Simulation summary

compound & symmetry & system & theory & ionization energy [eV] \\
\hline
MgHgZnTe3 & Imm2 & (100) surface, 4.5 Å film & PBE & 5.2 \\